Computed values

Calculations on a bilayer of WSSe (Se-W-S from the bottom) on MoSSe (S-Mo-Se from the bottom) in AbA BaB stacking (stacking listed bottom to top, anions in uppercase, layers strained to a common in-plane lattice constant) with r2SCAN+rVV10 (remark: not checked against measurements) yield a valence band maximum relative to the vacuum above (at Γ) of -5.894 eV, a share of the valence band maximum on layer 1 from the bottom of 32 %, a share of the valence band maximum on layer 2 from the bottom of 68 %, a conduction band minimum relative to the vacuum above (at K) of -4.516 eV, a share of the conduction band minimum on layer 1 from the bottom of 100 % and a share of the conduction band minimum on layer 2 from the bottom of 0.00 %.

With HSE06 ΔSCF on r2SCAN geometries, we obtain for an In atom (neighbours O at 2.14, 2.18, 2.19, 2.21, 2.24 and 2.62 Å; nearest metal Zn at 3.14 Å) in non-crystalline In-Zn oxide of metal composition In:Zn = 1:3 (defect-free, melt-quenched sample 2) (remark: not checked against measurements; a learned potential made the glass) a core-level In 3d binding-energy shift (relative to its element's mean in the defect-free film) of 0.15 eV.

With r2SCAN+rVV10, we obtain for zinc- and titanium-codoped wurtzite GaN, with 25% and 25% of cation sites occupied, respectively (relaxed lattice parameters and positions (zero stress), one Ga₂₄Zn₁₂Ti₁₂N₄₈ SQS, no configurational averaging) (remark: not checked against measurements) a static permittivity perpendicular to c (at fixed strain) of 12.02 and a static permittivity along c (at fixed strain) of 13.78.

With HSE06 on r2SCAN geometries, we obtain for a Ga atom (bonded to 4 O; to 5 O without the defect; 3.48 Å from the defect) at an O vacancy (charge +2; the missing O was bonded to 3 Ga; nearest metals Ga at 2.4 Å, Ga at 2.5 Å, Ga at 2.6 Å, Ga at 2.8 Å and Zn at 3.0 Å) in non-crystalline Ga-Zn oxide of metal composition Ga:Zn = 2:1 (remark: such values missed their lab check; a learned potential made the glass; includes a lasting rearrangement of the glass) a quadrupole coupling C_Q of ⁷¹Ga of 20.0 MHz.

Calculations on atomic B adsorbate/Mo(110) system with rev-vdW-DF2 (remark: this method missed its lab check) yield a formation energy (against BH3(g) and H2(g)) of -0.97 eV.

Calculations on the reaction chd* → cyclo[CH2CHCHCHCHCH]* + H* on Si-terminated tetragonal WSi2(112) (chd: 1,3-cyclohexadiene) with RPBE//rev-vdW-DF2 yield an activation barrier from the adsorbed reactant of 1.23 eV and an energy of the transition state relative to the gas-phase reactant of 0.25 eV.

Calculations on a single Ru adatom on a WS₂ monolayer with HSE06//r2SCAN+rVV10 (remark: the same calculation in r2SCAN+rVV10 missed its lab check on barriers) yield a hopping diffusion barrier in the easiest direction of 0.842 eV.

With CCSD(T)//ωB97X-D3(BJ), we obtain for the gas-phase dissociation SiEtF3 → SiEtF2 + F (remark: not checked against measurements) a bond dissociation energy at 0 K of 7.10 eV.

With transition-state theory on HSE06-D3(BJ)//r2SCAN+rVV10, we obtain for the reaction C5H7O2* + H* → Hacac at a full inhibitor layer of acetylacetone (enol) (bound by Hacac + OH* → C5H7O2* + H2O; 3.3 per nm²) on amorphous HfO2 with 6.7 OH per nm² (1.19 nm² cell) (remark: r2SCAN+rVV10 missed its lab check on layers' densities and losses; one patch of a glass that a learned potential made) a Arrhenius activation energy of the forward reaction (250 °C) of 1.53 eV, a log10 of the rate constant of the forward reaction in s⁻¹ (250 °C) of -1.2, a log10 of the reverse rate constant in s⁻¹ (250 °C) of 8.1, a Arrhenius activation energy of desorption of the gaseous product (250 °C) of 1.45 eV and a log10 of the rate constant of desorption of the gaseous product in s⁻¹ (250 °C) of 4.4.

Calculations on the intermediate in the aqueous cleavage of the Si-O bond of Si(OH)3-OSiH3 (a cluster model of SiO2) by water (helped by NH3) (3 further explicit waters, etchant at 1 mol/L, associative path; at this point: adduct) with ωB97M-V/SMD//B3LYP-D4 yield a Si-O Wiberg bond order (bond to the leaving group) of 0.52, an intrinsic atomic orbital charge on the central Si of 1.85 e and an intrinsic atomic orbital charge on the leaving O of -1.02 e.

Calculations on an O atom (bonded to 2 Ga and 2 Zn; 3.99 Å from the defect) at interstitial H (charge -1; as a hydroxyl; nearest metals Ga at 2.4 Å, Zn at 2.5 Å, Zn at 2.5 Å, Zn at 2.6 Å and Zn at 3.0 Å) in amorphous Ga-Zn oxide (Ga:Zn = 1:5) with r2SCAN (remark: such values missed their lab check; a learned potential made the glass; it may ionize in a larger cell; metals trap two of the electrons, and in HSE06 such forms are almost never as stable as charge +1; includes a lasting rearrangement of the glass) yield a quadrupole coupling C_Q of ¹⁷O of -2.47 MHz and a field-gradient asymmetry η of 0.56.

Calculations on magnesium- and hafnium-codoped wurtzite GaN, with 16.7% and 16.7% of cation sites occupied, respectively (relaxed lattice parameters and positions (zero stress), one Ga₃₂Mg₈Hf₈N₄₈ SQS, no configurational averaging) with PBEsol (remark: not checked against measurements) yield a static permittivity perpendicular to c (at fixed strain) of 10.80 and a static permittivity along c (at fixed strain) of 13.09.

With r2SCAN+rVV10, we obtain for HfCl4 adsorbed on chlorinated α-Al2O3(0001), with 5.1 terminal Cl and 5.1 bridging OH per nm² (coverage 0.73 per nm², intact) (remark: not checked against measurements) an adsorption energy (negative if bound) of -0.35 eV.

Calculations on the reaction Si-CH3 + HCl → Si-Cl + CH4 of one molecule with one Si-CH3 bond in organosilicate glass (SiCOH) with CH3/Si = 2/3 (Si₂₇C₁₈O₄₅H₅₄ model) (reaction product from one 1.83 Å bond picked for low TS energy, with 3 O and 1 C on the attacked Si and 3 H and 1 Si on the leaving C, whose other bonds made 111°, 111° and 111° with the reacting bond) with r2SCAN+rVV10 (remark: the glass is a bond-switching model) yield a distance from the attacked Si to the molecule's Cl of 2.03 Å.

Calculations on a Zn atom (bonded to 4 O; 2.31 Å from the defect) at an O vacancy holding one H (charge -1; as H on metal; the missing O was bonded to 1 In and 2 Ga; nearest metals Ga at 1.6 Å, Ga at 1.8 Å, In at 2.3 Å, Zn at 3.2 Å and Zn at 3.2 Å) in amorphous InGaZnO4 of low density (4.75 g/cm³) with r2SCAN (remark: such values missed their lab check; a learned potential made the glass; metals trap two of the electrons, and in HSE06 such forms are almost never as stable as charge +1) yield a quadrupole coupling C_Q of ⁶⁷Zn of 42.3 MHz and a field-gradient asymmetry η of 0.61.

With optB88-vdW//rev-vdW-DF2, we obtain for Rh5Si3 (Pbam) (remark: not checked against measurements) a harmonic free energy of formation at 200 °C of -0.671 eV/atom, a harmonic free energy of formation at 300 °C of -0.674 eV/atom and a harmonic free energy of formation at 400 °C of -0.676 eV/atom.

With PBE0-D3(BJ)//ωB97X-D3(BJ), we obtain for the gas-phase dissociative electron attachment e⁻ + ZnEt(NCO) → ZnEt⁻ + NCO (remark: not checked against measurements) a thermochemical threshold energy at 0 K of 3.77 eV.

With HSE06, we obtain for the point defect S_O in cubic Y₂O₃ (remark: this charge state isn't settled) a distance from the S atom to its nearest neighbour, O (charge +6) of 1.52 Å, a displacement of the S atom from the lattice site (charge +6) of 2.39 Å, a distance from the S atom to its nearest neighbour, O (charge +4) of 1.61 Å, a displacement of the S atom from the lattice site (charge +4) of 2.20 Å, a distance from the S atom to its nearest neighbour, O (charge +2) of 1.70 Å and a displacement of the S atom from the lattice site (charge +2) of 1.26 Å.

Calculations on B on Si's site next to interstitial Cr in diamond cubic Si (Fd-3m) (charge 0, spin 5/2, about C3v symmetry, nucleus: B with 4 Si at 2.07 to 2.17 Å and 1 Cr at 2.25 Å, part of the defect, 2.25 Å from the atom with the most spin) with HSE06 (remark: in a test radical the isotropic part was over 25% off the all-electron value) yield a principal ¹¹B hyperfine value (smallest in size) of -4.48 MHz, a principal ¹¹B hyperfine value (middle in size) of -7.27 MHz, a principal ¹¹B hyperfine value (largest in size) of -7.27 MHz and a core-polarization part of the isotropic ¹¹B hyperfine coupling of -0.68 MHz.

With ωB97M-V/SMD//B3LYP-D4 with no outer waters, we obtain for the aqueous conversion of [Hg(C3H4N2)(H2O)5]²⁺ (distorted octahedral, singlet, ligand bound by 1 ring N, protonated at ring N) to [Hg(C3H4N2)(H2O)2]²⁺ (T-shaped, singlet, ligand bound by 1 ring N, protonated at ring N) (balanced by liquid water; ligand, in any protonation state: imidazole) (remark: not checked against measurements) a standard Gibbs energy change at 25 °C of 3.6 kJ/mol.

Calculations on Si-O bond breaking by NH₃(aq) in SiO₂ modeled as a SiF₃-OSiH₃ cluster (associative attack at 1 molar etchant, with 3 more water molecules included explicitly) with r2SCAN-D4/SMD//B3LYP-D4 (remark: this method missed its lab check; the change with temperature is unreliable) yield a log10 of the Eyring rate per bond in s⁻¹ (80 °C, 1 mol/L of etchant) of 1.2.

With r2SCAN-D4//ωB97X-D3(BJ), we obtain for the gas-phase dissociative electron attachment e⁻ + TeH(tBu) → Te(tBu)⁻ + H (remark: not checked against measurements) a thermochemical threshold energy at 0 K of 0.93 eV.

With optB86b-vdW on r2SCAN geometries, we obtain for the point defect Coᵢ in HfN (Fm3̄m, #225) (remark: not checked against measurements; it pushes an atom of N off its site) a solution energy (against bulk Co) of 6.44 eV.

With ωB97M-V//ωB97X-D3(BJ), we obtain for the gas-phase dissociative electron attachment e⁻ + Si(vinyl)F2 → Si(vinyl)F⁻ + F (remark: not checked against measurements) a thermochemical threshold energy at 0 K of 4.24 eV.

Calculations on a Zn atom (bonded to 4 O; 2.46 Å from the defect) at interstitial H (charge +1; as a hydroxyl; nearest metals Zn at 2.3 Å, Zn at 2.5 Å, Zn at 2.5 Å, In at 2.6 Å and In at 2.7 Å) in a-In–Ga–Zn–O with cation ratio In:Ga:Zn = 3:1:2 with HSE06 on r2SCAN geometries (remark: such values missed their lab check; a learned potential made the glass) yield a quadrupole coupling C_Q of ⁶⁷Zn of 17.1 MHz.

With scalar-relativistic PBE0, we obtain for a free pair of neutral magnesium and iron atoms (lowest state found, referenced to the free atoms) (remark: not checked against measurements) an interaction energy (0.45 Å apart) of 855.0 eV, an interaction energy (0.5 Å apart) of 626.0 eV, an interaction energy (0.6 Å apart) of 361.1 eV, an interaction energy (0.7 Å apart) of 224.7 eV, an interaction energy (0.8 Å apart) of 143.5 eV and an interaction energy (0.9 Å apart) of 90.39 eV.

With transition-state theory on r2SCAN+rVV10, we obtain for (tert-butylimido)tris(dimethylamido)tantalum adsorbed on a full inhibitor layer of aniline (bound by aniline → C6H6N* + ½ H2; 2.0 per nm²) on W(110) (clean surface) (1.48 nm² periodic slab, gas held at 10 Pa) (remark: not checked against measurements; with estimated vibrations) a log10 of the equilibrium fractional coverage by the intact molecule, ignoring reactions (250 °C) of -5.8.

With HSE06 on r2SCAN geometries, we obtain for a Zn atom (bonded to 4 O; 3.68 Å from the defect) at interstitial H (charge -1; as a hydroxyl; nearest metals Zn at 2.5 Å, Zn at 2.6 Å, In at 2.6 Å, In at 2.8 Å and Ga at 2.8 Å) in a-In–Ga–Zn–O with cation ratio In:Ga:Zn = 2:1:1 (remark: such values missed their lab check; a learned potential made the glass; metals trap two of the electrons, and in HSE06 such forms are almost never as stable as charge +1; includes a lasting rearrangement of the glass) a quadrupole coupling C_Q of ⁶⁷Zn of -15.3 MHz.

With r2SCAN+rVV10, we obtain for H2O adsorbed on α-cristobalite SiO2(101) with 4.9 Cl per nm² (coverage 0.61 per nm², intact) a shortest nonbonded distance from adsorbate O to surface Si of 3.06 Å and a largest change in O-H bond length on adsorption of 0.003 Å.

Calculations on B1 LaSe (crystal structure from r2SCAN) with LAK + Boltzmann transport with a constant mean free path (remark: the same calculation in r2SCAN missed its lab check; without dispersion, so weakly bound layers or chains may lie too far apart) yield an apparent carrier density from the size of the mean Hall coefficient at 295 K of 2.26 ×10²² cm⁻³ and a Hall mobility at 295 K per nm of mean free path of 2.24 cm²/(V s).

Calculations on the net ALD cycle Rh(CH₂CHCH₂)₃ (g) + 15/2 HCHO (g) → Rh (s) + 9/2 C₂H₄ (g) + 15/2 CO (g) + 6 H₂ (g) with rev-vdW-DF2 (remark: this method missed its lab check, putting depositions too far uphill) yield an electronic reaction energy of 3.27 eV, a reaction free energy with each gas at 1 bar (200 °C) of -4.22 eV, a reaction free energy with each gas at 1 bar (300 °C) of -5.52 eV and a reaction free energy with each gas at 1 bar (400 °C) of -6.83 eV.

With scalar-relativistic ωB97M-V, we obtain for a free pair of neutral oxygen and ruthenium atoms (lowest state found, referenced to the free atoms) (remark: not checked against measurements) an interaction energy (0.15 Å apart) of 11501.5 eV, an interaction energy (0.2 Å apart) of 6732.4 eV, an interaction energy (0.25 Å apart) of 4205.5 eV, an interaction energy (0.3 Å apart) of 2739.4 eV, an interaction energy (0.35 Å apart) of 1860.1 eV and an interaction energy (0.4 Å apart) of 1313.2 eV.